DFT-r2SCAN predicts that cubic MgO (magnesia) in No. 225 (applied [001]–[110] shear of +4.5%) has a total (electronic + ionic) dielectric constant of 10. As measured, unstrained MgO (Fm-3m) has a static permittivity of 10 (298 K).
BEEF-vdW predicts that trigonal TaSnSSe3 in No. 156 has a formation energy per atom of -0.5 eV atom⁻¹.
DFT-PBEsol predicts that Hg2SnSiAs4 in I-4 (remark: without LO-TO splitting) has a highest phonon wavenumber at q = 0 (without LO–TO splitting) of 357 cm^-1.
HLE16 predicts that cubic Li2BeSi in No. 216 has a hole effective mass (harmonic mean over directions) of 0.147 m0.
SevenNet-l3i5 (machine-learned potential) predicts that tetragonal Nb2CuSn in No. 123 has a bulk modulus B0 of 143 GPa.
DFT-HSE06 predicts that orthorhombic Ga3PN2 in No. 36 has a calculated energy band gap of 2.9 eV.
MACE-MPA-0 (machine-learned potential) predicts that cubic VCu3 in No. 221 has a bulk modulus B0 of 124 GPa.
DFT-PBEsol predicts that hexagonal In2GaAlO6 in No. 187 (remark: without LO-TO splitting) has a highest phonon wavenumber at q = 0 (without LO–TO splitting) of 717 cm^-1.